formula & system & functional & remark & shortest cell edge in the pseudocubic setting [Å] & intermediate axis length of the pseudocubic unit cell [Å] & longest pseudocubic axis [Å] \\
\hline
Hf0.5Zr0.5O2:Sc,W (6.25 and 3.12 cat%, respectively) in the monoclinic P21/c phase & fully relaxed Zr15Hf14Sc2WO64 supercell, one special quasi-random structure & HSE06 & not checked against measurements & 5.130 & 5.175 & 5.309 \\